Simulation summary

Formula & Method & Remark & Energy relative to the lonsdaleite phase [meV/atom] \\
\hline
Si-III & PBEsol & doubtful: it includes the strain energy of another functional's geometry & 110.6 \\